Calculated properties

Nd2Si2O7 [P2_1/c, monoclinic] | a search for hops corrected in HSE06 (with a learned potential, which alone relaxed some or all structures) | HSE06 diffusion barrier for interstitial hydrogen along the most favourable path: 1.207 eV
V4O7 [P-1, triclinic], ion: H, by: interstitial, directions: 1 | a search for hops corrected in HSE06 (with a learned potential, which alone relaxed some or all structures) | HSE06 diffusion barrier for interstitial hydrogen along the most favourable path: 1.288 eV
marokite (CaMn2O4) | HSE06 (on a learned potential's structures, which DFT didn't relax again where its forces were small, with any size correction from that potential's own relaxations, and in HSE06's lattice) | HSE06 diffusion barrier for interstitial hydrogen along the most favourable path: 0.777 eV
ZnBeO2 [I-42d, tetragonal] | HSE06 (on a learned potential's structures, which DFT didn't relax again where its forces were small, with any size correction from that potential's own relaxations, and in HSE06's lattice) | HSE06 diffusion barrier for interstitial hydrogen along the most favourable path: 0.252 eV